Computed values

Calculations on Sb6 cluster adsorbed on the bare (100) surface of distorted cubic TaN (lowest form found, unreacted with the surface) with r2SCAN+rVV10 (remark: this method missed its lab check; a larger cell may hold a lower, longer shape; the slab's magnetism may be an artefact; a soft, vacancy-free slab, unlike the real crystal) yield an adatom detachment energy (one atom, final state an isolated adatom) of 0.72 eV.